According to PBEsol on rescaled r2SCAN geometries, a substrate-free layer, 1.24 nm thick, parallel to the (110) plane of cobalt silicide (CoSi) (space group P213) (24 atomic layers thick, Si termination on both surfaces, each cut 0.58 Å above the underlying Co/Si plane) (remark: functionals differ widely on its moments) has a g(EF), electronic density of states per atom at the Fermi level of 0.592 states/(eV atom).
According to r2SCAN, a free-standing 1.16 nm thick (100) film of Ta (space group Im-3m) (7 atomic layers) has a g(EF), electronic density of states per atom at the Fermi level of 1.01 states/(eV atom).
According to r2SCAN, a suspended 0.43 nm diameter [100]-oriented nanowire of Rh (space group Fm-3m) (4 atoms per period) (remark: magnetic here, unlike the bulk, perhaps spuriously) has a g(EF), electronic density of states per atom at the Fermi level of 1.32 states/(eV atom).
At the PBEsol on rescaled r2SCAN geometries level, a substrate-free layer, 2.38 nm thick, parallel to the (0001) plane of Os (space group P63/mmc) (11 monolayers) shows a g(EF), electronic density of states per atom at the Fermi level of 0.696 states/(eV atom).
According to PBEsol on rescaled r2SCAN geometries, a free-standing 0.59 nm thick (101) film of WSi2 (space group I4/mmm) (6 atomic layers, both faces Si-terminated and cut 0.99 Å above the next W layer) has a g(EF), electronic density of states per atom at the Fermi level of 0.742 states/(eV atom).
According to PBEsol, randomly placed Si vacancies in CoSi2 (space group Fm-3m) (12.1 per 100 lattice sites, or 18% of the Si sites) (remark: the lattice partly rebuilt itself on relaxing; a cell changed shape, which a film might not allow; not fully relaxed) has a g(EF), electronic density of states per atom at the Fermi level of 0.38 states/(eV atom).
According to PBEsol, carbon atoms inserted at random interstitial positions in nickel silicide (NiSi) (space group Pnma) (12.0 per 100 host lattice sites, initially placed at the site picked by a machine-learned interatomic potential) (remark: the interstitials may not be on their most stable site; the lattice partly rebuilt itself on relaxing; a cell changed shape, which a film might not allow) has a g(EF), electronic density of states per atom at the Fermi level of 0.32 states/(eV atom).
At the PBEsol on rescaled r2SCAN geometries level, a free-standing 1.91 nm thick (100) film of TiN (space group Fm-3m) (9 atomic layers) shows a g(EF), electronic density of states per atom at the Fermi level of 0.388 states/(eV atom).
According to PBEsol on rescaled r2SCAN geometries, a suspended 1.21 nm diameter [2-1-10]-oriented nanowire of molybdenum phosphide (MoP) (space group P-6m2) (26 atoms/cell, cell formula Mo13P13) (remark: functionals differ widely on its moments) has a g(EF), electronic density of states per atom at the Fermi level of 0.953 states/(eV atom).
According to PBEsol on rescaled r2SCAN geometries, a free-standing 1 nm diameter [001] nanowire of TiSi2 (space group Fddd) (with a the shortest axis and c the longest, 48 atoms per repeat, as Ti16Si32) (remark: partly reconstructed from the ideal cut; functionals differ widely on its moments) has a g(EF), electronic density of states per atom at the Fermi level of 0.614 states/(eV atom).
According to PBEsol, randomly distributed H_C substitutional defects in tungsten carbide (WC) (space group P-6m2) (concentration 6% on the carbon sublattice, 2.9 per 100 sites overall) has a g(EF), electronic density of states per atom at the Fermi level of 0.25 states/(eV atom).
According to RPBE on rescaled r2SCAN geometries, a suspended 0.8 nm diameter [110]-oriented nanowire of W (space group Im-3m) (14 atoms per period) (remark: functionals differ widely on its moments) has a g(EF), electronic density of states per atom at the Fermi level of 1.24 states/(eV atom).
According to PBEsol, randomly distributed Rh_Al substitutional defects in RhAl intermetallic (space group Pm-3m) (concentration 24% on the aluminum sublattice, 11.8 per 100 sites overall) (remark: a cell changed shape, which a film might not allow) has a g(EF), electronic density of states per atom at the Fermi level of 0.86 states/(eV atom).
According to PBEsol + non-self-consistent spin-orbit coupling on rescaled r2SCAN geometries, a suspended 0.46 nm diameter [100]-oriented nanowire of molybdenum silicide (MoSi2) (space group I4/mmm) (4 atoms/cell, cell formula Mo2Si2) (remark: functionals differ widely on its moments) has a g(EF), electronic density of states per atom at the Fermi level of 0.680 states/(eV atom).
At the PBEsol level, randomly placed H atoms on C sites in TiC (space group Fm-3m) (5.8 per 100 lattice sites, or 12% of the C sites) shows a g(EF), electronic density of states per atom at the Fermi level of 0.25 states/(eV atom).
At the PBEsol level, amorphous Al2Ti (melt-quenched) (remark: a learned potential made the glass) shows a total DOS per atom at the Fermi energy of 0.68 states/(eV atom) and an energy above the Cmmm crystal of 0.239 eV/atom.
At the r2SCAN on PBEsol geometries level, a-Ni2Si (melt-and-quench method) (remark: a learned potential made the glass) shows a total DOS per atom at the Fermi energy of 0.48 states/(eV atom) and an energy above the Pnma crystal of 0.140 eV/atom.
According to RPBE on rescaled r2SCAN geometries, a substrate-free layer, 1.82 nm thick, parallel to the (110) plane of NiAl intermetallic (space group Pm-3m) (slab of 9 atomic layers, ordered N adlayer (8.6 atoms/nm²) on the top surface) has a density of states at the Fermi energy per conductor atom of 0.446 states/(eV atom).
According to PBEsol, randomly placed interstitial C atoms in RuAl (space group Pm-3m) (11.8 per 100 lattice sites) has a g(EF), electronic density of states per atom at the Fermi level of 0.33 states/(eV atom).
At the r2SCAN level, a substrate-free layer, 0.54 nm thick, parallel to the (010) plane of titanium silicide (TiSi) (space group Pnma) (3 monolayers) shows a g(EF), electronic density of states per atom at the Fermi level of 0.340 states/(eV atom).
At the PBEsol + non-self-consistent spin-orbit coupling on rescaled r2SCAN geometries level, a substrate-free layer, 1.82 nm thick, parallel to the (111) plane of Mo (space group Im-3m) (20 monolayers) shows a g(EF), electronic density of states per atom at the Fermi level of 0.552 states/(eV atom).
At the LDA on PBEsol geometries level, vacancies created by randomly removing Ta atoms in tantalum silicide (TaSi2) (space group P6222) (concentration 10% on the tantalum sublattice, 3.2 per 100 sites overall) shows a g(EF), electronic density of states per atom at the Fermi level of 0.27 states/(eV atom).
According to LDA on PBEsol geometries, antisite disorder in VSi2 (space group P6222) (long-range order parameter 0.50, where 1 is ordered and 0 random) (remark: the lattice partly rebuilt itself on relaxing; a cell changed shape, which a film might not allow) has a g(EF), electronic density of states per atom at the Fermi level of 0.54 states/(eV atom) and a total energy per atom referenced to the perfect lattice of 0.356 eV atom⁻¹.
At the LDA on PBEsol geometries level, vacancies created by randomly removing Cu atoms in CuAl2 intermetallic (space group I4/mcm) (concentration 19% on the copper sublattice, 6.2 per 100 sites overall) shows a g(EF), electronic density of states per atom at the Fermi level of 0.37 states/(eV atom).
According to RPBE on rescaled r2SCAN geometries, a suspended 0.46 nm diameter [10-10]-oriented nanowire of tantalum nitride (TaN) (space group P-6m2) (8 atoms/cell, cell formula Ta4N4) (remark: partly reconstructed from the ideal cut) has a broadened density of states at the Fermi level (EF in the band gap) of 0.0001 states/(eV atom).
At the r2SCAN on rescaled PBEsol geometries level, a suspended 0.43 nm diameter [10-10]-oriented nanowire of Co (space group P63/mmc) (6 atoms per period) (remark: a lower magnetic state may have been missed) shows a g(EF), electronic density of states per atom at the Fermi level of 0.273 states/(eV atom).
At the PBEsol level, randomly distributed Si_Ti substitutional defects in Ti (space group P63/mmc) (defect-to-lattice-site ratio 6.2:100) shows a g(EF), electronic density of states per atom at the Fermi level of 0.99 states/(eV atom).
At the PBEsol level, randomly distributed Al_Au substitutional defects in AuAl2 intermetallic (space group Fm-3m) (concentration 17% on the gold sublattice, 5.8 per 100 sites overall) shows a g(EF), electronic density of states per atom at the Fermi level of 0.26 states/(eV atom).
At the r2SCAN on PBEsol geometries level, antisite disorder in Pd2Si (space group P-62m) (long-range order parameter 0.50, where 1 is ordered and 0 random) (remark: the lattice partly rebuilt itself on relaxing; a cell changed shape, which a film might not allow) shows a g(EF), electronic density of states per atom at the Fermi level of 0.31 states/(eV atom) and a total energy per atom referenced to the perfect lattice of 0.199 eV atom⁻¹.
At the PBEsol + non-self-consistent spin-orbit coupling on rescaled r2SCAN geometries level, a substrate-free layer, 3.03 nm thick, parallel to the (111) plane of IrAl intermetallic (space group Pm-3m) (35 atomic layers, symmetric Al termination) shows a g(EF), electronic density of states per atom at the Fermi level of 0.187 states/(eV atom).
At the r2SCAN level, a substrate-free layer, 1.24 nm thick, parallel to the (111) plane of Cu (space group Fm-3m) (slab of 6 atomic layers, ordered O adlayer (9 atoms/nm²) on the top surface) (remark: magnetic here, unlike the bulk, perhaps spuriously; functionals differ widely on its moments) shows a density of states at the Fermi energy per conductor atom of 0.344 states/(eV atom).
According to LDA on PBEsol geometries, randomly distributed Al_Ni substitutional defects in Ni2Al3 intermetallic (space group P-3m1) (concentration 8% on the nickel sublattice, 3.0 per 100 sites overall) has a g(EF), electronic density of states per atom at the Fermi level of 0.24 states/(eV atom).